Calculated properties

We ran r2SCAN on a Zn atom (neighbours O at 1.88, 1.93 and 2.03 Å; H at 1.66 Å; nearest metal Zn at 2.66 Å; 1.66 Å from the defect) at interstitial H (charge -1; as H on metal; nearest metals Zn at 1.7 Å, Zn at 1.8 Å, Zn at 1.9 Å, Ga at 3.5 Å and In at 3.5 Å) in amorphous phase of In-Ga-Zn-O with 2:1:3 cation stoichiometry (remark: such values missed their lab check; a learned potential made the glass; usually not the lowest form at this charge; includes a lasting rearrangement of the glass) and found that its electric quadrupole interaction constant C_Q(⁶⁷Zn) is -17.9 MHz and its quadrupole asymmetry parameter η is 0.42.

When a Zn atom (bonded to 4 O; 3.55 Å from the defect) at an O vacancy (charge +2; the missing O was bonded to 1 Ga and 2 Zn; nearest metals Ga at 1.8 Å, Zn at 2.1 Å, Zn at 2.5 Å, Zn at 3.2 Å and Zn at 3.6 Å) in Ga-Zn-O in the amorphous phase (Ga:Zn at. ratio 1:5) is calculated with r2SCAN (remark: such values missed their lab check; a learned potential made the glass), the electric quadrupole interaction constant C_Q(⁶⁷Zn) is 18.8 MHz and the quadrupole asymmetry parameter η is 0.15.

When a Zn atom (bonded to 5 O at 1.94 to 2.28 Å) in amorphous phase of In-Ga-Zn-O with 1:3:6 cation stoichiometry (defect-free quenched configuration #5) is calculated with r2SCAN with semicore states (remark: such values missed their lab check; a learned potential made the glass), the electric quadrupole interaction constant C_Q(⁶⁷Zn) is -21.1 MHz.

We ran r2SCAN on a Zn atom (bonded to 4 O; 3.92 Å from the defect) at an O vacancy (charge +2; the missing O was bonded to 1 Ga and 3 Zn; nearest metals Zn at 2.1 Å, Zn at 2.3 Å, Zn at 2.5 Å, Ga at 3.1 Å and Zn at 3.3 Å) in Ga-Zn-O in the amorphous phase (Ga:Zn at. ratio 1:2) (remark: such values missed their lab check; a learned potential made the glass; includes a lasting rearrangement of the glass; the sign means little, as η is near 1) and found that its electric quadrupole interaction constant C_Q(⁶⁷Zn) is -34.7 MHz and its quadrupole asymmetry parameter η is 0.93.

We ran r2SCAN on a Zn atom (bonded to 4 O; 3.26 Å from the defect) at an O vacancy (charge +2; the missing O was bonded to 1 In and 2 Ga; nearest metals Ga at 2.4 Å, In at 2.5 Å, Ga at 2.5 Å, Zn at 2.9 Å and Zn at 3.3 Å) in amorphous In-Ga-Zn oxide (In:Ga:Zn = 1:3:2) (remark: such values missed their lab check; a learned potential made the glass) and found that its electric quadrupole interaction constant C_Q(⁶⁷Zn) is 19.3 MHz and its quadrupole asymmetry parameter η is 0.69.

We ran HSE06 on r2SCAN geometries on a Zn atom (bonded to 4 O; 2.13 Å from the defect) at an O vacancy (charge +2; the missing O was bonded to 1 In and 3 Zn; nearest metals Zn at 2.1 Å, Zn at 2.1 Å, In at 2.5 Å, Zn at 2.8 Å and In at 3.3 Å) in In-Zn-O in the amorphous phase (In:Zn at. ratio 1:3) (remark: such values missed their lab check; a learned potential made the glass) and found that its electric quadrupole interaction constant C_Q(⁶⁷Zn) is -20.8 MHz.

We ran HSE06 on r2SCAN geometries on a Zn atom (bonded to 4 O; 3.60 Å from the defect) at an O vacancy (charge 0; the missing O was bonded to 1 In and 3 Zn; nearest metals Zn at 1.6 Å, Zn at 2.1 Å, Zn at 2.3 Å, In at 2.6 Å and Zn at 3.3 Å) in In-Zn-O in the amorphous phase (In:Zn at. ratio 1:5) (remark: such values missed their lab check; a learned potential made the glass) and found that its electric quadrupole interaction constant C_Q(⁶⁷Zn) is 18.4 MHz.

When a Zn atom (bonded to 4 O at 1.93 to 2.05 Å) in amorphous In-Zn oxide (In:Zn = 5:1) (defect-free, quenched sample 3) is calculated with r2SCAN with semicore states (remark: such values missed their lab check; a learned potential made the glass), the electric quadrupole interaction constant C_Q(⁶⁷Zn) is 21.9 MHz.